Formula & Symmetry & Case & Theory & Remark & Result \\
\hline
isolated system of one neutral helium atom and one neutral chromium atom & - & lowest electronic state found, spin-unrestricted & scalar-relativistic r²SCAN & - & Nα − Nβ at R = 0.05 Å 4; Nα − Nβ at R = 0.07 Å 4; Nα − Nβ at R = 0.1 Å 4; Nα − Nβ at R = 0.125 Å 4; Nα − Nβ at R = 0.15 Å 4; Nα − Nβ at R = 0.2 Å 2 \\
a parallel bilayer of HfS2 on H-MoTe2 in AbA AbC stacking & - & sites lettered from the bottom, anions in capitals, strained to a common lattice & rev-vdW-DF2 & not checked against measurements; rough, as the gap is nearly or fully closed; sensitive to the choice of valence shells & ΔE relative to AbA BcA stacking 82.26 meV per unit cell; vertical distance between the nearest atomic planes of adjacent layers 3.741 Å \\
wurtzite GaN & P63mc & interstitial Ti, charge +2, spin 1, about C3v symmetry, nucleus: N with 4 Ga at 1.91 to 1.95 Å, 4.14 Å from the atom with the most spin, mean of 3 alike & hybrid DFT (HSE06) & - & ¹⁴N principal hyperfine coupling constant (smallest in magnitude) 1.31 MHz; ¹⁴N A-tensor eigenvalue of intermediate magnitude 1.31 MHz; largest-magnitude principal value of the ¹⁴N hyperfine tensor 1.74 MHz; core-polarization correction to the ¹⁴N Fermi-contact hyperfine coupling -0.08 MHz \\
quartz (silicon dioxide) & P3₂21 & B-on-Si substitution next to a H interstitial, charge -1, spin 1/2, about C1 symmetry, nucleus: H with 6 O at 2.21 to 2.49 Å and 2 Si at 2.37 to 2.47 Å, part of the defect and with the most spin & hybrid DFT (HSE06) & this charge is never the stable one & smallest-magnitude principal value of the ¹H hyperfine tensor 1422 MHz; ¹H hyperfine parameter A2 (principal values ordered by magnitude) 1424 MHz; ¹H principal hyperfine coupling constant (largest in magnitude) 1433 MHz \\
perovskite SrTiO₃/CaZrO₃ (111) superlattice & - & 3 and 1 cation planes in turn, stress-free, space group R3, pseudocubic axes a ≤ b ≤ c & DFT (LDA) & the same calculation in r2SCAN+rVV10 missed its lab check; the cell is polar, so this may be a frozen ferroelectric's response; omits the quantum motion that keeps real SrTiO3 non-polar & soft-mode frequency along the a axis 178 cm-1; soft phonon frequency for polarization along b 178 cm-1; soft-mode frequency along the c axis 197 cm-1; ratio of the soft-mode dielectric strength to the ionic permittivity along a 0.11; soft-mode dielectric strength normalised to the sum over all polar phonons (E ∥ b) 0.15; fractional soft-mode contribution to ε_ion along c 0.16 \\
clean Ta(110) & - & ordered monolayer of the phosphonic acid C18H39O3P (R-PO(OH)2 → RPO3H* + ½ H2, R = octadecyl) & BEEF-vdW on rev-vdW-DF2 geometries & not checked against measurements; a small difference, which magnifies errors & differential reaction energy per molecule from 3.72 to 4.35 molecules/nm² (negative = favorable) -4.4 eV; differential reaction energy per molecule from 4.35 to 5.21 molecules/nm² (negative = favorable) -1.6 eV \\
amorphous Al₂O₃ with 7.2×10¹⁴ OH/cm² & - & H2 adsorbed on a full inhibitor layer of ethanol (bound by EtOH + OH* → C2H5O* + H2O; 5.4 per nm²), 1.11 nm² cell, gas at 10 Pa & transition-state theory on optB88-vdW//r²SCAN+rVV10 & r2SCAN+rVV10 missed its lab check on layers' densities and losses; one patch of a glass that a learned potential made; the reference surface relaxed to a lower form; the slab has a lower form & log10 of the fractional coverage of physisorbed or chemisorbed intact molecules in equilibrium with the gas at 250 °C, not counting reactions -8.8 \\
amorphous gallium zinc oxide with an atomic Ga:Zn ratio of 5:1 & - & H atom (of a hydroxyl; nearest O at 0.970 and 2.28 Å; its O has Ga at 2.08 Å (which has 5 O), Ga at 2.10 Å (5 O), Ga at 2.14 Å (5 O)) at interstitial H (charge +1; as a hydroxyl; nearest metals Ga at 2.5 Å, Ga at 2.5 Å, Zn at 2.5 Å, Zn at 2.5 Å and Ga at 2.6 Å) & DFT (r2SCAN) & such values missed their lab check, which had only other elements; a learned potential made the glass; includes a lasting rearrangement of the glass & ²H QCC (C_Q) 0.283 MHz; asymmetry parameter of the nuclear quadrupole interaction 0.04 \\
w-aluminum nitride & - & Cl-on-N substitution, charge +1, spin 1/2, about Cs symmetry, nucleus: Al with 4 N at 1.87 to 1.90 Å, 3.32 Å from the atom with the most spin & r²SCAN on HSE06 geometries & the isotropic part lacks core polarization & isotropic hyperfine parameter a for ²⁷Al 43.9 MHz; axial part b of the aluminum-27 hyperfine interaction (A∥ = A_iso + 2b) 1.52 MHz \\
Cu2P7 & C2/m & - & optB88-vdW//rev-vdW-DF2 & not checked against measurements & ΔEf (from solid Cu and black phosphorus) -0.12 eV atom⁻¹ \\
aminated m-HfO₂(001) with 3.8 bridging NH₂/nm² and 3.8 bridging OH/nm² & - & reaction N-H* + SiMe3(NMe2) → N-SiMe3* + HNMe2 (SiMe3(NMe2) = (dimethylamino)trimethylsilane), 1.06 nm² cell, gas at 10 Pa & transition-state theory on rev-vdW-DF2//r²SCAN+rVV10 & this method missed its lab check on sticking probabilities; a lower path may exist; the slab has a lower form & log10(net TOF / s⁻¹) at 150 °C, without competing reactions -14.2; log10(net TOF / s⁻¹) at 250 °C, without competing reactions -11.9; log10(net TOF / s⁻¹) at 350 °C, without competing reactions -10.4; log10(net TOF / s⁻¹) at 450 °C, without competing reactions -9.3 \\
amorphous indium zinc oxide with an atomic In:Zn ratio of 1:3 & - & O atom (bonded to 1 In and 3 Zn; 2.93 Å from the defect) at an O vacancy holding one H (charge +1; as H on metal; the missing O was bonded to 3 In and 1 Zn; nearest metals Zn at 2.0 Å, In at 2.1 Å, In at 2.2 Å, In at 2.7 Å and Zn at 2.8 Å) & HSE06 on r²SCAN geometries & such values missed their lab check; a learned potential made the glass & ¹⁷O QCC (C_Q) 3.37 MHz \\
parallel InSe bilayer along the AbbA BccB → AbbA CaaC sliding path & - & under a vertical pressure of 0.5 GPa, sites lettered from the bottom, anions in capitals & HSE06-D3(BJ) on r²SCAN+rVV10 geometries & not checked against measurements & change in the electrostatic potential discontinuity, top-side minus bottom-side vacuum 1.3 mV; half the magnitude of the change in 2D out-of-plane polarization on switching 0.006 pC/m \\
monoclinic (P21/c) ZrO2 & - & clamped to the polar phase's (111) plane at +3% biaxial strain, in its own lowest orientation & r²SCAN+rVV10 & not checked against measurements & relative energy with respect to the ferroelectric Pca2_1 film -46.4 meV per formula unit \\
clean Co(0001) & - & N atom (bonded to 2 C and Si, and to Co of the surface) of intact adsorbed SiMe3(NMe2), coverage 1.19 per nm² & RPBE ΔSCF on r²SCAN+rVV10 geometries & its lab check passed, but had no case like this & binding energy Eb of the nitrogen 1s level with respect to the Fermi energy after calibration to one experimental line 399.18 eV \\
amorphous indium zinc oxide with an atomic In:Zn ratio of 2:1 & - & O atom (bonded to 1 In and 2 Zn; 3.65 Å from the defect) at an O vacancy holding one H (charge -1; as H on metal; the missing O was bonded to 3 In and 1 Zn; nearest metals Zn at 1.8 Å, In at 1.8 Å, In at 2.2 Å, Zn at 2.9 Å and In at 3.2 Å) & DFT (r2SCAN) & such values missed their lab check; a learned potential made the glass; it may ionize in a larger cell; metals trap two of the electrons, and in HSE06 such forms are almost never as stable as charge +1 & ¹⁷O QCC (C_Q) 3.83 MHz; asymmetry parameter of the nuclear quadrupole interaction 0.73 \\